Simulation summary

ωB97M-V/SMD//B3LYP-D4 predicts that the cleavage by aqueous H₃PO₄ of the Si-O bond of the Si(OH)₂-O unit in cyclic Si(OH)₂O(SiH₂O)₂ (a model cluster for strained SiO₂) (3 additional explicit water molecules, 1 M etchant, associative mechanism) (remark: this method missed its lab check) has an electronic energy of intermediate 1 (adduct) referenced to the infinitely separated reactants of -19.4 kJ mol⁻¹.
DFT (r2SCAN) gives an O atom (bonded to 3 In and 1 Ga; 3.62 Å from the defect) at interstitial H (charge +1; as a hydroxyl; nearest metals In at 2.4 Å, In at 2.4 Å, In at 2.7 Å, Ga at 2.7 Å and Ga at 2.9 Å) in amorphous In-Ga-O with In:Ga = 2:1 (remark: such values missed their lab check; a learned potential made the glass) an electric quadrupole coupling constant C_Q of the O-17 nucleus of -3.37 MHz and a quadrupolar asymmetry of 0.35.
TASK predicts that a near-interface V_Si at SiO₂/4H-SiC(112̄0) (4H-SiC side of interface 1, 0.7 Å deep, C_3O_1 site) (remark: one site in one model; the defect moves or rebonds away from this site; includes a wider rearrangement of the stack; its rebonding leaves an atom further out short of a bond; the same calculation in HSE06 missed its lab check) has an effective U for charge state 0 of 0.03 eV, an effective U for charge state -1 of -0.86 eV and an effective U for charge state -2 of 0.63 eV.
DFT (r2SCAN) predicts that Cl on C's site next to Ga on Si's site in 4H-SiC (P63mc) (4H polytype, charge 0, on the Si site with 4 C at 1.89 to 1.90 Å and the C site with 4 Si at 1.88 to 1.90 Å, atom: Si with 3 C at 1.85 Å and 3 Si at 2.48 to 2.50 Å, 2.6 Å from the defect) has a net Bader charge on Si in the ground state of 2.00 e and a shift in the QTAIM atomic charge of Si from its value in the defect-free crystal of -0.77 e.
optB88-vdW//rev-vdW-DF2 gives cyclo[CH₂CH₂CH₂CH₂CH₂]* → cyclo[CH₂CH₂CH₂CH₂CH]* + H* on Pt(111) (remark: not checked against measurements) a ΔE_r (each adsorbed species calculated separately) of -0.07 eV.
rev-vdW-DF2 gives one S adatom on a single-layer h-BN sheet (remark: not checked against measurements) an adsorption energy relative to the free atom (negative = bound) of -0.951 eV.
PW6B95-D3(BJ)//ωB97X-D3(BJ) predicts that the protonolysis reaction MoO₂(CH₃O)Br(g) + CH₃OH(g) → MoO₂(CH₃O)₂(g) + HBr(g) (remark: the same calculation in ωB97M-V missed its lab check on transition metals' reaction enthalpies) has a ΔH_rxn at 298 K of 22.7 kJ mol⁻¹.
harmonic transition-state theory on RPBE//rev-vdW-DF2 predicts that the dissociation of adsorbed CH₃CH(CH₂)O into adsorbed CH₃CHCH₂ and O on the Si/Ti-terminated Ti₅Si₃(0001) surface (remark: the program warned about an electronic state; an adsorbed atom has sunk below the surface; no saddle, as the path falls straight to the products) has a log10 of the reverse rate constant in s⁻¹ at 300 °C, per site at unit coverages of -7.0.
transition-state theory on HSE06-D3(BJ)//r2SCAN+rVV10 gives the reaction Si-H* + FeCp2 → Si-Fe(C5H5)* + CpH (ligand exchange on a hydrogen-ended surface) on Si(100)-(2×1):H, one H per surface dimer atom (A = 1.18 nm² per surface cell) (remark: not checked against measurements; a spin crossing wasn't calculated) a log10 of the rate constant in s⁻¹ from the adsorbed state at 100 °C of -15.5, a log10 of the rate constant in s⁻¹ from the adsorbed state at 200 °C of -9.4, a log10 of the rate constant in s⁻¹ from the adsorbed state at 300 °C of -5.4 and a log10 of the rate constant in s⁻¹ from the adsorbed state at 400 °C of -2.7.
HSE06 on r2SCAN geometries predicts that an H atom (of a hydroxyl; nearest O at 0.984 and 1.83 Å; its O has Ga at 1.85 Å (which has 4 O), Zn at 1.97 Å (4 O)) at interstitial H (charge +1; as a hydroxyl; nearest metals Ga at 2.4 Å, Zn at 2.5 Å, Ga at 2.6 Å, Zn at 3.1 Å and Zn at 3.1 Å) in amorphous Ga-Zn-O with Ga:Zn = 1:1 (remark: such values missed their lab check, which had only other elements; a learned potential made the glass; includes a lasting rearrangement of the glass) has a NQCC C_Q for ²H of 0.233 MHz and a quadrupolar asymmetry of 0.08.
rev-vdW-DF2 predicts that the reaction IrCp(CO)2* → Ir(CO)2* + (Cp)* on Ir(100) (remark: it probably has a faster way to split) has a d(Ir–C) at the transition state for the bond being cleaved of 3.46 angstrom, a ν‡ (magnitude of the imaginary frequency, fixed slab) of 31 cm⁻¹, a net Bader charge of the adsorbate at the transition state of -0.33 e and a zero-point vibrational energy correction to the forward reaction barrier of -0.01 eV.
LAK on r2SCAN geometries predicts that an H on metal at an O vacancy holding one H (charge -1; with two electrons trapped on metals) in amorphous Ga-Zn-O with Ga:Zn = 1:2 (remark: such values missed their lab check, which had only other elements; a learned potential made the glass; some sites may ionize in a larger cell; some sites include a lasting rearrangement of the glass; most sites are probably less stable than at charge +1) has a mean magnitude of the ²H quadrupolar coupling constant C_Q over 23 sites of 0.069 MHz, a smallest absolute ²H quadrupole coupling constant C_Q among 23 sites of 0.029 MHz, a maximum magnitude of the ²H quadrupolar coupling constant C_Q over 23 sites of 0.092 MHz, a 1σ dispersion in the magnitude of C_Q (e²qQ/h) for ²H over 23 sites of 0.015 MHz, a ²H NQCC magnitude abs(C_Q), averaged over the 5 sites where it is bonded to 1 Ga of 0.080 MHz and a ²H NQCC magnitude abs(C_Q), averaged over the 5 sites where it is bonded to 1 Ga and 1 Zn of 0.080 MHz.
RPBE predicts that TiSi2 (P6222) (C40 structure, in shear on (11-21) along [-12-1-3], other stresses relaxed) (remark: the same calculation in r2SCAN missed its lab check) has an ideal shear strength τ_max (first peak of true stress vs. strain) of 14.5 GPa.
hybrid DFT (HSE06) gives the Y-Y pair (Y(Hf)–Y(Hf)) in o-hafnium oxide (Pca2₁) (charge -1, spin 1/2, about C1 symmetry, nucleus: Hf with 7 O at 2.05 to 2.21 Å, 2.15 Å from the atom with the most spin) (remark: this charge is never the stable one; the electron may be partly the host's own) a spin density integrated over the atom's Voronoi cell of -0.018 electrons, a s-orbital spin population in the atom's PAW sphere of -0.001 electrons, a net p-electron spin within the atom's projector augmented-wave sphere of -0.001 electrons and a d-projected spin magnetization within the atom's PAW sphere of -0.018 electrons.
RPBE//r2SCAN+rVV10 predicts that the reaction Zr(NMe2)4 → Zr(NMe2)3* + NMe2* (dissociative adsorption) on bare monoclinic ZrO2(-111) (1.33 nm² cell) (remark: r2SCAN+rVV10 missed its lab check on barriers; a higher saddle may lie on the way; a lower path may exist; other bonds change too; the saddle covers only a later part of the step) has an E_a (from the adsorbed state) of 0.85 eV and an E_TS relative to the separated reactants of 0.85 eV.
PBEsol on r2SCAN geometries gives Re on Zr's site in ZrB2 (P6/mmm) (rich limits set by the pure elements or spontaneous vacancies, ignoring other compounds) (remark: not checked against measurements; may not be converged with the cell's size) a dissolution energy of Re from bulk Re (Zr-rich) of 3.91 eV and a dissolution energy of Re from bulk Re (B-rich) of 0.67 eV.
RPBE on r2SCAN geometries predicts that Ca migration by the vacancy mechanism in Mo2C (Pbcn) (on Mo's site, paired with a vacancy of Mo, axes a < c < b) (remark: not checked against measurements) has a solute–vacancy binding energy (positive = attractive) of 1.19 eV.
ωB97X-D3(BJ) gives the protonolysis reaction SnCl₄(g) + H₂O₂(g) → Sn(OOH)Cl₃(g) + HCl(g) a S(TS) − S(separated reactants) at 298 K and 1 bar on the singlet spin surface of -146.8 J/(mol K) and a ZPE contribution to ΔH‡ relative to the separated reactants on the singlet surface of -9.4 kJ mol⁻¹.
DFT (r2SCAN) gives interstitial B at the coincidence interface of IrAl(110) with Ta-terminated WC-type TaN(0001) (one solute per 1.14 nm² of interface, lattice-matched at 9:16 surface cells with a 5.9° twist, mismatch strain of -0.4% and -4.2% taken up by TaN) (remark: this method missed its lab check; an idealized interface, with no sites tried inside the TaN; the host has moments that may be an artifact; the conductor would break within itself first) a ΔW_sep per solute atom (Rice-Wang), solute on the TaN fracture surface, negative for embrittlement of 0.01 eV and a solute-induced change in the work of separation per unit area, with the solute left on the TaN fracture surface of 0.00 J/m^2.
PBE0-D3(BJ) on r2SCAN+rVV10 geometries predicts that the reaction Al-O + NH3 → Al-NH2 + H-O of one molecule with one Al-O bond in amorphous Al3O3N (at one 1.78 Å bond picked for a low transition state and for a low product, with the attacked Al bonded to 4 O and 1 N, and the leaving O to 3 Al at angles of 131° and 134° to the bond) (remark: barely checked against measurements; a learned potential made the glass; other bonds change too; probably about 0.2 eV too low, to judge by coupled cluster on molecules; the search is unsure in glasses with a metal; the attacked bond doesn't fully break) has an energy of the transition state with respect to the separated reactants (free molecule and glass) of 0.96 eV.
TASK gives Al_In + F near the interface of amorphous HfO₂ on amorphous In₂O₃ (a-In₂O₃ side of interface 1, d = 3.0 Å) (remark: one site in one model; a metastable level in HSE06; the glass itself may hold the carrier; involves a charge at which the stack's own anions bond to each other; the same calculation in HSE06 missed its lab check) a (+1/0) charge transition level above the a-In₂O₃ VBM of 0.67 eV.
DFT (LDA) predicts that anatase-phase TiO₂ with 1 Ti replaced by In and 1 O replaced by F in a cell of 16 formula units (most stable arrangement identified, unstressed, Pmm2 (No. 25), ideal anatase frame with a ≤ b) (remark: not checked against measurements; includes local shifts around the defects) has a site-averaged Ti polar displacement δ_a of 0.000 angstrom, a mean polar off-centring of titanium along the b axis of 0.000 angstrom, a c component of the average Ti polar displacement of 0.017 angstrom and a polarization P from ionic displacements and formal charges of 1.8 μC cm⁻².
ωB97X-D3(BJ) predicts that the reactant complex of the gas-phase addition MoO2(acac)2 + CH3OH → MoO(CH3O)(acac)2(OH) (singlet; acac: acetylacetonate) has a H–O distance (bond broken in the reaction) of 0.97 angstrom, a H-O MBO (bond broken on reaction) of 0.96, a molybdenum–oxygen distance for the bond that the reaction forms of 4.07 angstrom, a Mo–O Mayer BO (bond made in the reaction) of 0.00, a hydrogen–oxygen distance for the bond that the reaction forms of 1.96 angstrom and a H–O Mayer BO (bond made in the reaction) of 0.04.
rev-vdW-DF2 on r2SCAN+rVV10 geometries gives one HCl molecule in glassy TiSi₂O₆ (guest in the most stable position of one cell, its centre 2.96 Å from the nearest atom of the empty glass, nearest guest–host pair H–O at 1.66 Å) (remark: not checked against measurements; a learned potential made the glass; for the intact gas, which may also react with the glass) an insertion energy (from the gas phase, negative when bound) of -0.49 eV.
DD-PBE0 on HSE06 geometries gives the Al-La pair (Al(Zr)–La(Zr)) in ordered Hf₀.₅Zr₀.₅O₂ (Pc) (polar orthorhombic phase, Hf and Zr in alternate (001) planes, charge -1, spin 1/2, about C1 symmetry, nucleus: Hf with 7 O at 2.05 to 2.21 Å, 2.21 Å from the atom with the most spin) (remark: this charge is never the stable one; the isotropic part lacks core polarization) an isotropic hyperfine coupling constant of ¹⁷⁷Hf of -22.1 MHz and a dipolar ¹⁷⁷Hf hyperfine coupling constant T (A∥ = a_iso + 2T) of -0.65 MHz.
BEEF-vdW on rev-vdW-DF2 geometries predicts that an ordered monolayer of the alkyne C14H26 (R-C≡CH → RCC* + ½ H2, R = dodecyl) on clean Al(111) (1-molecule cell, 4.84 molecules/nm²) (remark: not checked against measurements; a thicker slab binds a little more weakly) has a reaction energy per molecule relative to the uncoated surface and gas-phase molecules (negative = favorable) of -0.97 eV.
DFT (r2SCAN) predicts that nickel atom replacing rhodium at the Σ3 [11̄0](112) symmetric tilt grain boundary in RhAl of CsCl type (areal solute density 1/0.87 nm⁻²) (remark: not checked against measurements) has a free-surface minus interface segregation energy per solute atom (Rice-Wang, negative = embrittling), with the most stable site on either fracture surface of -0.20 eV, a change in work of separation per area, solute in the most favourable surface site on either side of the fracture of -0.04 J/m^2 and a FS segregation energy of the solute from a substitutional site in bulk RhAl, minimum-energy site on either fracture surface (negative = bound) of -0.60 eV.
r2SCAN+rVV10 predicts that the band of the Mo-N stretch of NH2 bonded to Mo (one mode per cell) at the reacting site after the step N-MoF5* + NH3 → N-MoF4(NH2)* + HF (earlier: MoF6 binds at N-H and loses F as HF; one surface proton had also moved) on β-Si₃N₄(0001) covered with NH₂ (6.0 nm⁻²) and NH (6.0 nm⁻²) (in-plane cell area of 1.5 nm²) (remark: not checked against measurements; the product may have lower forms) has an I_IR per cell (E ⊥ surface) of 48 km/mol.
hybrid DFT (HSE06) gives S on Si's site near the interface of SiO2 on Si0.75Ge0.25(001) strained to Si (3.9 Å from interface 1 on the Si₀.₇₅Ge₀.₂₅ side) (remark: one site in one model; one charge is only metastable; this method missed its lab check) an energy of the +2/+1 transition level relative to the valence-band edge of Si₀.₇₅Ge₀.₂₅ of -0.05 eV.
r2SCAN-D4//ωB97X-D3(BJ) gives the gas-phase abstraction reaction Rh(C5H4C2H5)(CO)2 + NH₂ → Rh(cyclo[C(CH₂CH₂)CHCHCHCH])(CO)₂ + NH₃ (remark: the same calculation in ωB97M-V missed its lab check on transition metals' reaction enthalpies) a ΔH_rxn at 298 K of -27.6 kJ mol⁻¹.
r2SCAN on r2SCAN+rVV10 geometries gives the reaction Ge-Se + HF → Ge-F + H-Se of one molecule with one Ge-Se bond in amorphous GeSe (at one 2.4 Å bond picked for a low product, with the attacked Ge bonded to 4 Se, and the leaving Se to 2 Ge at an angle of 94° to the bond) (remark: barely checked against measurements; a learned potential made the glass; other bonds change too; probably about 0.2 eV too low, to judge by coupled cluster on molecules) an energy of the transition state with respect to the separated reactants (free molecule and glass) of 0.75 eV and an activation energy E_a from the lowest-energy pre-reaction state at the bond of 0.80 eV.
r2SCAN+rVV10//rev-vdW-DF2 gives Al(CH3)3 adsorbed on Al-terminated RuAl(100) precovered with 1.9 dmbd per nm² (1.61 nm² cell, dmbd: 2,3-dimethylbutadiene) (remark: the same calculation in rev-vdW-DF2 missed its lab check on clean surfaces) an E_ads (negative if bound) of -1.30 eV.